Computed values

At the BEEF-vdW on rev-vdW-DF2 geometries level, an ordered monolayer of the carboxylic acid C19H38O2 (R-COOH → RCOO* + H*, R = octadecyl, H* on a surface anion) on clean AlN(10-10) (remark: this kind of calculation missed its lab check) shows a coverage Γ of lowest E per molecule (tested at 2.59, 3.24 and 4.32) of 3.24 molecules/nm².
At the r²SCAN molecular dynamics level, the recoil ejection of Mo from the surface of initially clean Mo(100) surface with F at a coverage of 2.5 × 10¹⁴ cm⁻² (kick along the outward normal to the Mo atom, which has 9 Mo-Mo and 1 Mo-F bonds to the surface and lies 1.70 Å below the highest atom, 0.79 nm² cell at 0 K, one trajectory after a recoil of 7.291 eV) shows an atomic-sphere-projected spin magnetic moment of the molybdenum at 172.43 fs into the trajectory of 4.51 Bohr magnetons and an atomic-sphere-projected spin magnetic moment of the molybdenum at 224.73 fs into the trajectory of 4.54 Bohr magnetons.